Calculations on tetragonal In7P5As2 [I-4m2] with vdW-DF-cx (remark: doubtful: it includes the strain energy of another functional's geometry) yield a formation energy of -0.18 eV/atom.
With SCAN, we obtain for a 2D form of Hg6TeS3Se2 (biaxial strain ε∥ = +1.6%) (remark: doubtful) an electron affinity χ of 5.03 eV.
With B3LYP, we obtain for triclinic SnPbCd2Br4I4 [P-1] ((100) in-plane biaxial strain of +2.25%) a calculated band gap of 3.22 eV.
With HSE06, we obtain for hexagonal Y3CoAl3Si2 [P-62m] a lowest Γ-point phonon frequency excluding acoustic modes (imaginary reported as negative) of 141.1 cm⁻¹.